Computed values

When the scandium nickel indium silicide Sc4Ni2InSi4 in C2/m, #12 is calculated with r²SCAN, the interband ε2 (0.5 eV) is 49, the interband ε2 (0.75 eV) is 30, the interband ε2 (1 eV) is 32, the interband ε2 (1.25 eV) is 27, the interband ε2 (1.5 eV) is 23 and the interband ε2 (2 eV) is 20. When intermetallic MgTaCoRu in F-43m, #216 is calculated with r²SCAN, the interband ε2 (0.5 eV) is 56, the interband ε2 (0.75 eV) is 45, the interband ε2 (1 eV) is 37, the interband ε2 (1.25 eV) is 28, the interband ε2 (1.5 eV) is 24 and the interband ε2 (2 eV) is 24. When intermetallic Ba2Ni2Ag in Immm, #71 is calculated with r²SCAN, the interband ε2 (3 eV) is 9.8 and the interband ε2 (5 eV) is 4.4. We ran r²SCAN on intermetallic La2CdIn in Fm-3m, #225 and found that its interband ε2 (3 eV) is 10 and its interband ε2 (5 eV) is 5.5. When intermetallic YRhPtZn in F-43m, #216 is calculated with r²SCAN, the interband ε2 (3 eV) is 10 and the interband ε2 (5 eV) is 7.3. We ran r²SCAN on Li2MgIr in P-43m and found that its interband ε2 (0.5 eV) is 14, its interband ε2 (0.75 eV) is 19, its interband ε2 (1 eV) is 37, its interband ε2 (1.25 eV) is 42, its interband ε2 (1.5 eV) is 31 and its interband ε2 (2 eV) is 17. When intermetallic Mg5Au4Ga4 in I4/m, #87 is calculated with r²SCAN, the interband ε2 (0.5 eV) is 150, the interband ε2 (0.75 eV) is 86, the interband ε2 (1 eV) is 66, the interband ε2 (1.25 eV) is 42, the interband ε2 (1.5 eV) is 36 and the interband ε2 (2 eV) is 22. We ran r²SCAN on C15 ScAl2 in Fd-3m and found that its interband ε2 (3 eV) is 13 and its interband ε2 (5 eV) is 9.6. When the yttrium nickel antimonide Y2NiSb2 in P63/mmc, #194 is calculated with r²SCAN, the interband ε2 (3 eV) is 10 and the interband ε2 (5 eV) is 9.6. When Y4AsPTe2 in P2/m is calculated with r²SCAN+rVV10, the interband ε2 (3 eV) is 6.9 and the interband ε2 (5 eV) is 10. When BaMnRuAs2 in I-4m2 is calculated with r²SCAN, the interband ε2 (3 eV) is 9.5 and the interband ε2 (5 eV) is 7.6. When SrAlGeF in P4/nmm, #129 is calculated with r²SCAN, the interband ε2 (3 eV) is 23 and the interband ε2 (5 eV) is 8.9. We ran r²SCAN+U on the magnesium zinc chromium oxide MgZn2Cr3O8 in R-3m, #166 and found that its interband ε2 (3 eV) is 0.34 and its interband ε2 (5 eV) is 2.6. When Zr4C2SbP in P-6m2, #187 is calculated with r²SCAN, the interband ε2 (3 eV) is 11 and the interband ε2 (5 eV) is 9.7. When intermetallic Ag2Ga4Al in R-3m, #166 is calculated with r²SCAN, the interband ε2 (0.5 eV) is 139, the interband ε2 (0.75 eV) is 120, the interband ε2 (1 eV) is 63, the interband ε2 (1.25 eV) is 43, the interband ε2 (1.5 eV) is 30 and the interband ε2 (2 eV) is 27. We ran r²SCAN on the cerium nickel boride Ce2NiB10 in Pbam, #55 and found that its interband ε2 (0.5 eV) is 55, its interband ε2 (0.75 eV) is 34, its interband ε2 (1 eV) is 22, its interband ε2 (1.25 eV) is 18, its interband ε2 (1.5 eV) is 18 and its interband ε2 (2 eV) is 13. When intermetallic CoPt2 in I4/mmm, #139 is calculated with r²SCAN, the interband ε2 (0.5 eV) is 74, the interband ε2 (0.75 eV) is 68, the interband ε2 (1 eV) is 49, the interband ε2 (1.25 eV) is 47, the interband ε2 (1.5 eV) is 36 and the interband ε2 (2 eV) is 23. We ran r²SCAN on intermetallic Mg3RhPd2 in P4/mmm, #123 and found that its interband ε2 (3 eV) is 8.2 and its interband ε2 (5 eV) is 4.5. When intermetallic Fe3Rh in P4/mmm, #123 is calculated with r²SCAN, the interband ε2 (3 eV) is 20 and the interband ε2 (5 eV) is 6.7. When intermetallic LaAg5Ga2 in Immm, #71 is calculated with r²SCAN, the interband ε2 (3 eV) is 5.9 and the interband ε2 (5 eV) is 6.6. We ran r²SCAN on LaRhCuSi2 in I-4m2 and found that its interband ε2 (0.5 eV) is 64, its interband ε2 (0.75 eV) is 46, its interband ε2 (1 eV) is 26, its interband ε2 (1.25 eV) is 16, its interband ε2 (1.5 eV) is 13 and its interband ε2 (2 eV) is 9.0. When the barium silver gallium selenide BaAg2GaSe4 in I222, #23 is calculated with r²SCAN+rVV10, the interband ε2 (0.5 eV) is 12, the interband ε2 (0.75 eV) is 7.8, the interband ε2 (1 eV) is 5.6, the interband ε2 (1.25 eV) is 3.6, the interband ε2 (1.5 eV) is 3.4 and the interband ε2 (2 eV) is 2.0. We ran r²SCAN on intermetallic Hf4ZrPd in P4/mmm, #123 and found that its interband ε2 (3 eV) is 13 and its interband ε2 (5 eV) is 8.4. When intermetallic V6FeCo in P4/mmm, #123 is calculated with r²SCAN, the interband ε2 (3 eV) is 21 and the interband ε2 (5 eV) is 10.